Compound	Symmetry	Case	lab value	Theory	Remark	Result
rock-salt HfC	-	(110)-oriented surface, 6.6 Å thick	HfC (phase not stated): mean surface energy = 2.13 J/m² (1723 K, multiphase equilibrium)	DFT (PBE)	-	surface energy per unit area 3.48 J/m²
As2Te3	-	atomically thin sheet	-	DFT (PBEsol)	doubtful: it relaxed to a cell whose proportions differ from the given one's by over 8%	ionisation energy 4.47 eV
Ta2WMo2	Fmmm	-	-	DFT (PBEsol)	-	volume per atom 16.2 Å3/atom
ordered In0.5Ga0.5P	P3m1	(11-20)-oriented surface, 4.0 Å thick	-	PET-MAD-S 1.6+D3(BJ) (machine-learned potential)	-	surface energy per unit area 0.70 J/m²
HfZr2CN2	Immm	-	-	vdW-DF-cx	doubtful: it includes the strain energy of another functional's geometry	ΔHf -1.86 eV per atom
Ga2AlP3	P3m1	Pb-on-Ga substitution (Pb(Ga)) (site 3 of 4), 1/12 substitution	-	HSEsol	doubtful	total spin magnetic moment of the cell 1 μB
Na3AsS4	P-421c	(001)-oriented surface, 7.2 Å thick	-	HSE06@PBE	-	calculated bandgap energy 3.30 eV
ZrSiC2	R3m	-	-	DFT (PBE)	doubtful: it includes the strain energy of another functional's geometry	ΔHf -0.01 eV per atom